According to DD-RSH-CAM, Ba on Zr's site in ZrO2 (space group P42/nmc) (remark: a further charge may be stable) has a most positive stable charge state of 0.00 e and a lower end of the stable charge-state range of -2 e.
At the HSE06 hybrid DFT level, C_Cd in cubic CdS (space group #216) shows a most positive stable charge state of 2 e and a lower end of the stable charge-state range of 0.00 e.
At the HSE06 hybrid DFT level, P_Zn in ZnTe shows a most positive stable charge state of 1 e and a lower end of the stable charge-state range of -3 e.
At the HSE06 hybrid DFT level, Mg_C in 4H-SiC (space group #186) (2a site, CN = 4 (Si), d_avg = 1.89 Å) (remark: a further charge may be stable) shows a most positive stable charge state of 4 e and a lower end of the stable charge-state range of 0.00 e.
At the r2SCAN+rVV10 with HSE06 band edges level, Ru on Mo's site in 3R-MoS2 (space group R3m) (remark: a charge may not be stable) shows a most positive stable charge state of 2 e.
According to HSE06 hybrid DFT, Moᵢ in CuAu-ordered Ga₀.₅Al₀.₅As (ordered alloy) (remark: a lower state may be missing; this method missed its lab check) has a most positive stable charge state of 2 e and a lower end of the stable charge-state range of 0.00 e.
According to r2SCAN with HSE06 band edges, Y on Ga's site in α-Ga2O3 (space group R-3c) has a most positive stable charge state of 1 e and a lower end of the stable charge-state range of 0.00 e.
According to r2SCAN with HSE06 band edges, C on O's site in HfO2 (space group P42/nmc) has a most positive stable charge state of 6 e and a lower end of the stable charge-state range of -2 e.
At the HSE06 hybrid DFT level, Sb_B in hexagonal BN shows a most positive stable charge state of 2 e and a lower end of the stable charge-state range of -2 e.
At the r2SCAN with HSE06 band edges level, Cu_Ti in tetragonal BaTiO₃ (space group #99) (remark: the perfect host is probably unstable at 0 K; a further charge may be stable; this method missed its lab check) shows a most positive stable charge state of 0.00 e and a lower end of the stable charge-state range of -3 e.